the strontium gold nitride Sr2AuN [R-3m] was studied in DFT-r2SCAN, where its me* in the ab plane equals 0.21 m_0 and its electron effective mass along [001] equals 0.50 m_0.
Within DFT-r2SCAN, CCl2Hg2N2 [P21/c] is found to have a first-neighbor distance r(C–N) of 1.20 angstrom, a first-neighbor distance r(Hg–N) of 2.06 angstrom and a first-neighbor distance r(Hg–Cl) of 2.37 angstrom.